Computed values

r2SCAN run on NbGd₃O₇ (space group P1̄), (010) slab, half a plane of O termination above 2 O, 2 Gd, 2 Gd, 2 O, 2 O and 2 O, from the bulk band edges finished: ionization potential (IP) = 5.74 eV
HSE06 run on Hf₃GeO₈ (space group P4̄3m), (100) slab, 2 O termination above HfGe, from the bulk band edges finished: ionization potential (IP) = 8.72 eV
r2SCAN+rVV10 run on Rb3Sc2Cl9 (space group R-3c), (01-12) surface, ending in half a plane of Cl over Rb, from the bulk band edges finished: ionization potential (IP) = 7.63 eV
HSE06 run on ZnMgS₂ (space group Pmc2₁), (100) slab, ZnS termination above MgS, from the bulk band edges finished: ionization potential (IP) = 7.36 eV
HSE06 run on SrCsF₃ (space group Pm3̄m), (100) slab, SrF₂ termination above CsF, from the bulk band edges finished: ionization potential (IP) = 7.70 eV
HSE06 run on fluorite HfO₂, (331) slab, O termination above Hf, from the bulk band edges finished: ionization potential (IP) = 6.77 eV
r2SCAN run on HfTi3O8 (space group P-1), (10-2) surface, ending in HfTiO6 over 2 Ti, from the bulk band edges finished: ionization potential (IP) = 6.91 eV
HSE06 run on Co3InSnS2 (space group R-3m), (0001) surface, ending in S over Co3Sn, from the bulk band edges finished: ionization potential (IP) = 5.95 eV
HSE06 run on fergusonite NbGdO₄, (110) slab, GdO termination above O, from the bulk band edges finished: ionization potential (IP) = 6.25 eV
r2SCAN+U run on MoF3 (space group R-3c), (01-12) surface, ending in half a plane of F over F and Mo, from the bulk band edges finished: ionization potential (IP) = 7.18 eV
r2SCAN run on Al₂S₃ (space group R3̄c), (101̄1) slab, S termination above Al, S and Al, from the bulk band edges finished: ionization potential (IP) = 7.24 eV
r2SCAN run on Ca2BeSi2O7 (space group P-421m), (101) surface, ending in O over Ca, 2 O, Si and BeO, from the bulk band edges finished: ionization potential (IP) = 6.84 eV
r2SCAN run on AgPF₆ (space group Fm3̄m), (110) slab, 2 F termination above AgPF₂, from the bulk band edges finished: ionization potential (IP) = 7.73 eV
HSE06 run on WTaO₅ (space group C2/c), (112̄) slab, O termination above O, O and Ta₂W₂O₄, from the bulk band edges finished: ionization potential (IP) = 6.61 eV
HSE06 run on SrGeTeO₆ (space group P312), (112̄2) slab, O termination above 2 O, from the bulk band edges finished: ionization potential (IP) = 8.53 eV
HSE06 run on α-LaSc₃B₄O₁₂, (001) slab, 2 O termination above Sc, from the bulk band edges finished: ionization potential (IP) = 7.91 eV
r2SCAN+rVV10 run on Rb2LiNbS4 (space group P-1), (001) surface, ending in Rb over S, from the bulk band edges finished: ionization potential (IP) = 4.66 eV
r2SCAN+rVV10 run on UTe₄Br₅ (space group P1̄), (010) slab, Br termination above Br, Br and Br, from the bulk band edges finished: ionization potential (IP) = 5.99 eV
r2SCAN run on Ca₂B₂O₅ (space group P2₁/c), (103̄) slab, O (out of CaBO₄) termination above CaBO₃ (out of CaBO₄) and CaBO, from the bulk band edges finished: ionization potential (IP) = 6.04 eV
r2SCAN+U run on MgNiSnO4 (space group Imma), (110) surface, ending in half a plane of Mg over NiSnO4, from the bulk band edges finished: ionization potential (IP) = 5.59 eV
r2SCAN+rVV10 run on CuInTeS (space group Cc), (11-1) surface, ending in Cu over Te, from the bulk band edges finished: ionization potential (IP) = 5.06 eV
r2SCAN run on Sr2Ga2S5 (space group Pbca), (010) surface, ending in S over S and 2 Sr, from the bulk band edges finished: ionization potential (IP) = 5.25 eV
r2SCAN run on RhY₂SrO₆ (space group P2₁/c), (111̄) slab, O termination above Y₂O and O, from the bulk band edges finished: ionization potential (IP) = 3.23 eV
HSE06 run on wadsleyite (Mg2SiO4) (space group Imma), (001) surface, ending in half a plane of Mg2O8 over Mg, from the bulk band edges finished: ionization potential (IP) = 7.98 eV